DFT results

Calculations on KGe3P3 (space group Pmc21) with DFT (PBEsol) yield a calculated bandgap of 0.97 eV.